First-principles data

DFT (r2SCAN) run on zinc beryllium selenide ZnBeSe2 (No. 31), at 300 K finished: median phonon MFP for thermal transport = 160 nm, κ-weighted median phonon speed = 2.5 km s⁻¹, median lifetime of heat-carrying phonons = 56 ps
r2SCAN+rVV10 run on Ga5As3Se3 (No. 25), at 600 K finished: median phonon MFP for thermal transport = 39 nm, κ-weighted median phonon speed = 2.1 km s⁻¹, median lifetime of heat-carrying phonons = 20 ps